{"compound": "monoclinic HfO2(001) film on an amorphous SiO2 substrate", "system": "O vacancy (charge +2; 4.6 Å into the amorphous SiO2 from the interface; nearest its centre are Si at 1.7 Å, O at 1.9 Å and O at 2.1 Å) in a stack", "method": "PBEsol on HSE06 geometries", "remark": "atoms' shifts narrowly missed their lab check; one small model of the interface", "initial-state ΔBE(O 1s) due to the defect (single atom, lower ΔBE of 2 site types 3.3 Å from defect center) [eV]": 1.55, "initial-state contribution to the defect-induced O 1s binding-energy shift ΔEB of an individual atom 3.3 Å from the defect center (algebraically higher of 2 distinct shifts at that distance) [eV]": 2.55, "defect-induced initial-state Si 2p core-level shift for one atom 3.4 Å from the defect center [eV]": 1.01, "defect-induced initial-state Si 2p core-level shift for one atom 3.6 Å from the defect center [eV]": 1.57, "defect-induced initial-state O 1s core-level shift for one atom 3.6 Å from the defect center [eV]": 0.70}